Computed values

| Compound | Case | Method | Remark | Result |
|---|---|---|---|---|
| the reaction AlH(iPr-amd)* → AlH* + iPr-amd* on Al/Cu-terminated θ-CuAl2(101) | iPr-amd: N,N'-diisopropylacetamidinate | rev-vdW-DF2 | this method puts whole depositions too far uphill | reaction energy (each species adsorbed separately) 0.41 eV |
| *MoO2Cl2 + *SiI3 → *MoO2Cl + *SiClI3 on Si-terminated Mo5Si3(110) | - | optB88-vdW//rev-vdW-DF2 | this method puts whole depositions too far uphill | reaction energy (each species adsorbed separately) -0.50 eV |
| (10-10) surface of AlN with one NH2 group on each outermost aluminum atom and one hydrogen atom on each outermost nitrogen atom | reaction N-AlEt2* + NH2 → N-AlEt(CH2CH2)* + NH3 (hydrogen abstraction by a radical; following N-H* + AlEt3 → N-AlEt2* + C2H6; the grafted Al is bonded to one N and one NH2 of the surface), cell area 0.93 nm² | RPBE//r2SCAN+rVV10 | not checked against measurements | reaction energy (from the separated reactants to the separated products) -0.68 eV; reaction energy (from the separated reactants to the adsorbed products, before desorption) -0.70 eV; desorption energy of the gaseous product 0.02 eV |
| the reaction N2H4* → 2 NH2* on Mo(110) precovered with 2.9 (CH3)3CN per nm² | 1.75 nm² cell | r2SCAN+rVV10//rev-vdW-DF2 | not checked against measurements | reaction energy (each species adsorbed separately) -2.96 eV |